First-principles data

hydroxylated (101) face of α-cristobalite SiO2 with 4.9 OH nm⁻² present as single silanols, band of the bend of OH bonded to Si (mixed with the Si-O stretch of OH bonded to Si; motion of the slab's own bonds; the higher in wavenumber of 2 such; 2 modes per cell) at the reacting site before the step Al-O-H* + HfCl4 → Al-O-HfCl3* + HCl (earlier: AlMe3 monomer binds at O-H and loses Me as CH4, then H2O replaces the grafted group's Me with OH, releasing CH4 (twice)), simulation cell of 1.6 nm² | rev-vdW-DF2 (remark: such values missed their lab check in r2SCAN+rVV10) | intensity-weighted mean harmonic frequency: 958 1/cm
germanium (100) surface in the 2×1 reconstruction with one hydrogen atom at each end of every dimer, etch step (*Ge)2GeH2 → the surface without it + GeH2(g) (GeH2 leaving; once the site has reacted with 1 H2), in-plane cell area of 1.28 nm² | HSE06-D3(BJ)//r²SCAN+rVV10 (remark: its k-points omit Γ, so the gap may be too wide) | theoretical E_gap (thin slab, incl. surface states, before reaction): 1.85 eV | E_HOMO − E_vac of the slab before reaction: -5.12 eV | E_LUMO (slab, before reaction, vs. vacuum): -3.27 eV | theoretical electronic gap of the thin product slab (surface states included, no gas-phase products present): 0.73 eV | highest occupied energy level of the slab relative to vacuum after the reaction step and removal of any gaseous product: -5.23 eV | position of the slab's lowest empty electronic level after the step and loss of any gaseous product (vacuum level set to zero): -4.50 eV
diamond cubic elemental silicon [Fd-3m], Au(Si)–Li(i) center, overall spin moment 3 μB when the defect charge is +1, 2 μB when it is 0 | DD-r²SCAN (remark: the spin is unsure; from an extrapolated curve; such barriers missed their lab check, and real ones can be far lower) | classical electron capture barrier at charge +1 from the configuration coordinate diagram: 1.64 eV
regular O atom near the interface of SiO2 on Si0.75Ge0.25(001) strained to Si, 0.2 Å into the Si0.75Ge0.25 from interface 2, total charge +1, reaction: H in a bond of the channel → H on the interface's O | HISS (remark: one path at one site in one model; more than one step, with one saddle converged; not checked against measurements) | activation barrier in the forward direction: 1.81 eV | reverse activation energy: 1.81 eV
subsurface N_i in NiAl(100) (Al termination), most stable subsurface site at depths of 2.15 to 4.3 Å, 1.5 N per nm² | rev-vdW-DF2 (remark: this method missed its lab check on pure metals; the clean slab may be magnetic) | E_abs = E(host + N) − E(host) − [E(NH3, gas) − 3/2 E(H2, gas)]: 2.02 eV
Mg monomer on Pt(100) | GGA-PBEsol (remark: the same calculation in r2SCAN+rVV10 missed its lab check on metal adatoms) | E_b of the adatom relative to the free atom (negative = bound): -3.940 eV
NH2 adsorbed on chlorinated α-Al2O3(0001) bearing 5.1 terminal Cl and 5.1 bridging OH per nm², molecular adsorbate, areal density 0.73 nm⁻² | r²SCAN+rVV10 (remark: at best metastable, as a reacted form is lower in r2SCAN+rVV10) | E_def(surface): 0.77 eV | E(adsorbate in adsorbed geometry) − E(relaxed free adsorbate): 0.02 eV | adsorbate-slab interaction energy, excluding deformation energies: -2.09 eV | change in nonlocal dispersion energy on adsorption: -0.16 eV | ΔE_ZPE on adsorption: 0.18 eV | highest harmonic wavenumber of the adsorbate: 3533 1/cm
heavily cadmium-doped GaN (P63mc, 6.25% of the gallium replaced, 2.7×10²¹ dopant atoms/cm³), without spin-orbit coupling, periodic arrangement of neutral dopant atoms, undoped bulk r2SCAN cell dimensions | HSE06 on r²SCAN geometries (remark: not checked against measurements; unreliable, as the coarse k-mesh may polarize the carriers falsely; its carriers are neither clearly free nor bound) | E_c(minority spin) − E_c(majority spin): 0.038 eV
HfO2 on GaN(0001), Ga atom (bonded to 4 N at 1.90 to 1.98 Å; 1.9 Å from the defect's centre; 1.6 Å into the GaN from the interface at the N face (000-1) of GaN) at an N dangling bond (backed by three Ga) (charge -1; 0.9 Å into the GaN from the interface at the N face (000-1) of GaN) in a stack | HSE06 ΔSCF (remark: atoms' shifts narrowly missed their lab check; one small model of the interface) | defect-induced shift in the Ga 2p binding energy of the same atom: -0.74 eV
amorphous 3:2:1 indium-gallium-zinc oxide, In atom (neighbours O at 2.11, 2.20, 2.21, 2.25 and 2.40 Å; H at 1.85 Å; nearest metal Ga at 3.16 Å; 1.85 Å from the defect) at interstitial H (charge -1; as H on metal; nearest metals In at 1.8 Å, In at 1.9 Å, In at 2.7 Å, In at 3.0 Å and Zn at 3.2 Å) | r²SCAN ΔSCF (remark: not checked against measurements; a learned potential made the glass; usually not the lowest form at this charge; without the cell's charged background, about 0.2 eV higher per unit of positive charge) | In 3d binding energy relative to the average for indium in the defect-free film: -0.16 eV
a free-standing (111) film of 5 cation layers cut from rhombohedral (R3) HfO2, indexed on a 5.1 × 5.1 × 5.1 Å cell, with 1 HF taken up on each face per 44 Å² cell, faces named by its polarization as cut | one-shot HSE06 on r²SCAN+rVV10 orbitals and geometries (remark: not checked against measurements) | parent bulk phase energy with the monoclinic (P21/c) bulk set to zero: 211.0 meV per cation
wurtzite aluminium nitride [P63mc], Hf(Al)–Vac(N) center, charge -1, spin 1/2, about C1 symmetry, nucleus: N with 4 Al at 1.87 to 1.96 Å, 3.53 Å from the atom with the most spin, mean of 2 alike | HSE06 | ¹⁴N HFC principal value A_ii (lowest in magnitude): 22.0 MHz | ¹⁴N HFC principal value A_ii (second largest in magnitude): 22.2 MHz | largest-magnitude principal component of the nitrogen-14 hyperfine interaction: 29.7 MHz | core spin-polarisation contribution to the ¹⁴N Fermi contact term: -2.10 MHz